Calculated properties

- amorphous InGaZnO₄ with an amorphous SiO₂ overlayer (model #2), In atom (bonded to 5 O at 2.02 to 2.34 Å; 3.7 Å from the defect's centre; 1.3 Å into the amorphous InGaZnO4 from the interface) at N on O's site with added H (charge +4; spin moment 2 μB; 2.6 Å into the amorphous InGaZnO4 from the interface) in a stack: HSE (remark: one small model of the interface; includes a wider rearrangement of the stack) q_In (IAO, ground state) 1.28 e
- amorphous HfO₂/amorphous InGa₃Zn₂O₈ heterostructure, In atom (bonded to 5 O at 2.04 to 2.19 Å; 3.1 Å from the defect's centre; 3.4 Å into the amorphous InGa3Zn2O8 from the interface) at C on O's site with added H (charge +4; spin moment 1 μB; 1.0 Å into the amorphous InGa3Zn2O8 from the interface) in a stack: HSE (remark: one small model of the interface; includes a wider rearrangement of the stack; atoms move off their sites; a lower structure may be missing) q_In (IAO, ground state) 1.26 e
- Al₂O₃ on the cation-terminated In₀.₅Ga₀.₅As(001) surface, In atom (bonded to 2 O at 2.07 to 2.10 Å and 2 As at 2.65 to 2.67 Å; 0.5 Å into the In0.5Ga0.5As from the interface) in a stack: HSE (remark: one small model of the interface; the alloy is an ordered stand-in) q_In (IAO, ground state) 0.81 e
- In-terminated InAs(001) capped with HfO₂, In atom (bonded to 3 O at 2.18 to 2.21 Å and 2 As at 2.69 to 2.76 Å; 0.3 Å into the InAs from the interface) in a stack: HSE (remark: one small model of the interface) q_In (IAO, ground state) 0.88 e
- amorphous Al₂O₃/amorphous InGaZnO₄ heterostructure, In atom (bonded to 4 O at 2.07 to 2.25 Å; 2.3 Å from the defect's centre; 5.9 Å into the amorphous InGaZnO4 from the interface) at an O vacancy (charge +2; 6.4 Å into the amorphous InGaZnO4 from the interface) in a stack: HSE (remark: one small model of the interface; includes a wider rearrangement of the stack; atoms move off their sites; the defect has rebonded away from its first site) q_In (IAO, ground state) 1.10 e
- amorphous HfO₂/amorphous In₃GaZn₂O₈ heterostructure, In atom (bonded to 4 O at 2.04 to 2.12 Å; 6.2 Å into the amorphous In3GaZn2O8 from the interface) in a stack: HSE (remark: one small model of the interface) q_In (IAO, ground state) 1.22 e
- In₀.₅Ga₀.₅As grown pseudomorphically on InP(001), In atom (bonded to 4 P at 2.55 to 2.56 Å; 6.7 Å into the InP from the interface) in a stack: HSE (remark: one small model of the interface; the alloy is an ordered stand-in) q_In (IAO, ground state) 0.32 e
- In₀.₅Ga₀.₅P grown pseudomorphically on GaAs(001), In atom (bonded to 4 P at 2.53 Å; 2.1 Å into the In0.5Ga0.5P from the interface) in a stack: HSE (remark: one small model of the interface; the alloy is an ordered stand-in) q_In (IAO, ground state) 0.30 e
- amorphous Al₂O₃ film on bixbyite-phase In₂O₃(001), In atom (bonded to 6 O at 2.15 to 2.33 Å; 1.0 Å into the bixbyite In2O3 from the interface) in a stack: HSE (remark: one small model of the interface) q_In (IAO, ground state) 1.27 e
- In-terminated InAs(001) capped with Al₂O₃, In atom (bonded to 2 O at 2.05 to 2.10 Å and 2 As at 2.61 to 2.62 Å; 0.7 Å into the InAs from the interface) in a stack: HSE (remark: one small model of the interface) q_In (IAO, ground state) 0.80 e